Task: estimate the DFT-r2SCAN result for Ba6Cr2O9 (space group R32, No. 155).
Answer: atomic volume 19.7 A^3/atom